At the r²SCAN+rVV10 level, a freestanding (001)-oriented brookite (Pbca) TiO2 film 2 cation layers thick (indices in the a, b, c = 9.2, 5.4, 5.1 Å setting, adsorbate-free) (remark: not checked against measurements; the film left that phase as it relaxed, and what it became depends on the search) shows an effective coordination number in cation layer 1 (counted from the surface, mean of both faces) of 4.2.
At the r²SCAN+rVV10 level, a free-standing ZrO2 slab (parent phase: tetragonal P42/nmc, orientation: (101), cation layers: 5) (Miller indices referred to a 3.6 × 3.6 × 5.2 Å cell, 4 H2O adsorbed per 45 Å² surface cell on each side) (remark: not checked against measurements) shows an effective coordination number in cation layer 1 (counted from the surface, mean of both faces) of 6.1, an effective coordination number in cation layer 2 (counted from the surface, mean of both faces) of 6.5 and an effective coordination number in cation layer 3 (counted from the surface, mean of both faces) of 6.5.
At the r²SCAN+rVV10 level, a free-standing (011) film of 5 cation layers cut from polar orthorhombic (Pmn21) HfO2 (indexed on a 3.4 × 5.1 × 3.8 Å cell, at +1.5% biaxial strain, bare) (remark: not checked against measurements) shows an effective coordination number in cation layer 1 (counted from the polarization's positive face) of 5.8, an effective coordination number in cation layer 2 (counted from the polarization's positive face) of 6.7, an effective coordination number in cation layer 3 (counted from the polarization's positive face) of 6.7, an effective coordination number in cation layer 4 (counted from the polarization's positive face) of 6.7 and an effective coordination number in cation layer 5 (counted from the polarization's positive face) of 5.8.
At the r²SCAN+rVV10 level, a free-standing α-Al2O3(01-12) thin film (corundum, R-3c, 8 cation layers) (Miller indices referred to a 4.8 × 4.8 × 13.0 Å cell, 2 H2O adsorbed per 24 Å² surface cell on each side) (remark: not checked against measurements) shows an effective coordination number in cation layer 1 (counted from the surface, mean of both faces) of 5.8, an effective coordination number in cation layer 2 (counted from the surface, mean of both faces) of 5.8, an effective coordination number in cation layer 3 (counted from the surface, mean of both faces) of 5.8 and an effective coordination number in cation layer 4 (counted from the surface, mean of both faces) of 5.8.